Computed values

ordered Si0.5Ge0.5 [P-6m2], substitutional antimony on the silicon site (next to 4 Si), sublattice concentration 1/16; PET-OMat-S (machine-learned potential); substitution energy 0.8 eV